Calculated properties

## amorphous Si–Al–O–N (22.1 at.% Si, 18.1 at.% Al, 37.1 at.% O and 22.7 at.% N)
r2SCAN+rVV10 results
remark: a learned potential made the glass
harmonic phonon specific heat at 100 K: 0.209 kJ/(kg K)
harmonic phonon specific heat at 150 K: 0.370 kJ/(kg K)
harmonic phonon specific heat at 200 K: 0.515 kJ/(kg K)
harmonic phonon specific heat at 250 K: 0.637 kJ/(kg K)
harmonic phonon specific heat at 300 K: 0.739 kJ/(kg K)
harmonic phonon specific heat at 400 K: 0.887 kJ/(kg K)

## amorphous GaSiSe (atomic ratio Ga:Si:Se = 10:28:62)
r2SCAN+rVV10 results
remark: a learned potential made the glass
harmonic phonon specific heat at 100 K: 0.226 kJ/(kg K)
harmonic phonon specific heat at 150 K: 0.282 kJ/(kg K)
harmonic phonon specific heat at 200 K: 0.316 kJ/(kg K)
harmonic phonon specific heat at 250 K: 0.338 kJ/(kg K)
harmonic phonon specific heat at 300 K: 0.352 kJ/(kg K)
harmonic phonon specific heat at 400 K: 0.367 kJ/(kg K)

## amorphous Al–La–Hf–O (17.8 at.% Al, 14.7 at.% La, 6.2 at.% Hf and 61.2 at.% O)
r2SCAN+rVV10 results
remark: a learned potential made the glass
harmonic phonon specific heat at 100 K: 0.168 kJ/(kg K)
harmonic phonon specific heat at 150 K: 0.250 kJ/(kg K)
harmonic phonon specific heat at 200 K: 0.314 kJ/(kg K)
harmonic phonon specific heat at 250 K: 0.363 kJ/(kg K)
harmonic phonon specific heat at 300 K: 0.400 kJ/(kg K)
harmonic phonon specific heat at 400 K: 0.449 kJ/(kg K)

## amorphous Al–Si–P–O (20.1 at.% Al, 10.8 at.% Si, 5 at.% P and 64.2 at.% O)
r2SCAN+rVV10 results
remark: a learned potential made the glass; the cells have voids
harmonic phonon specific heat at 100 K: 0.251 kJ/(kg K)
harmonic phonon specific heat at 150 K: 0.410 kJ/(kg K)
harmonic phonon specific heat at 200 K: 0.548 kJ/(kg K)
harmonic phonon specific heat at 250 K: 0.663 kJ/(kg K)
harmonic phonon specific heat at 300 K: 0.757 kJ/(kg K)
harmonic phonon specific heat at 400 K: 0.895 kJ/(kg K)

## amorphous La81Si19 oxide
r2SCAN+rVV10 results
remark: a learned potential made the glass
harmonic phonon specific heat at 500 K: 0.410 kJ/(kg K)
harmonic phonon specific heat at 600 K: 0.421 kJ/(kg K)

## amorphous WN (atomic ratio W:N = 79:21)
r2SCAN results
remark: a learned potential made the glass; some cells are partly ordered
harmonic phonon specific heat at 100 K: 0.0976 kJ/(kg K)
harmonic phonon specific heat at 150 K: 0.120 kJ/(kg K)
harmonic phonon specific heat at 200 K: 0.134 kJ/(kg K)
harmonic phonon specific heat at 250 K: 0.142 kJ/(kg K)
harmonic phonon specific heat at 300 K: 0.148 kJ/(kg K)
harmonic phonon specific heat at 400 K: 0.156 kJ/(kg K)

## amorphous GeTeSe (atomic ratio Ge:Te:Se = 48:12:40)
r2SCAN+rVV10 results
remark: a learned potential made the glass
harmonic phonon specific heat at 500 K: 0.300 kJ/(kg K)
harmonic phonon specific heat at 600 K: 0.302 kJ/(kg K)

## amorphous Si–Ca–O–N (31.1 at.% Si, 12.7 at.% Ca, 19.1 at.% O and 37.1 at.% N)
r2SCAN+rVV10 results
remark: a learned potential made the glass
harmonic phonon specific heat at 500 K: 0.911 kJ/(kg K)
harmonic phonon specific heat at 600 K: 0.967 kJ/(kg K)

## amorphous Sn–Zr–O (23.7 at.% Sn, 9.7 at.% Zr and 66.7 at.% O)
r2SCAN+rVV10 results
remark: a learned potential made the glass
harmonic phonon specific heat at 100 K: 0.158 kJ/(kg K)
harmonic phonon specific heat at 150 K: 0.243 kJ/(kg K)
harmonic phonon specific heat at 200 K: 0.309 kJ/(kg K)
harmonic phonon specific heat at 250 K: 0.359 kJ/(kg K)
harmonic phonon specific heat at 300 K: 0.395 kJ/(kg K)
harmonic phonon specific heat at 400 K: 0.441 kJ/(kg K)

## amorphous Hf–Sc–Zr–Al–O (12.9 at.% Hf, 9.3 at.% Sc, 8.2 at.% Zr, 5.4 at.% Al and 64.2 at.% O)
r2SCAN+rVV10 results
remark: a learned potential made the glass
harmonic phonon specific heat at 500 K: 0.476 kJ/(kg K)
harmonic phonon specific heat at 600 K: 0.492 kJ/(kg K)

## amorphous La58Nb42 oxide
r2SCAN+rVV10 results
remark: a learned potential made the glass
harmonic phonon specific heat at 100 K: 0.182 kJ/(kg K)
harmonic phonon specific heat at 150 K: 0.259 kJ/(kg K)
harmonic phonon specific heat at 200 K: 0.315 kJ/(kg K)
harmonic phonon specific heat at 250 K: 0.355 kJ/(kg K)
harmonic phonon specific heat at 300 K: 0.383 kJ/(kg K)
harmonic phonon specific heat at 400 K: 0.419 kJ/(kg K)

## amorphous In–Mg–O (35.1 at.% In, 6.2 at.% Mg and 58.8 at.% O)
r2SCAN+rVV10 results
remark: a learned potential made the glass
harmonic phonon specific heat at 500 K: 0.445 kJ/(kg K)
harmonic phonon specific heat at 600 K: 0.457 kJ/(kg K)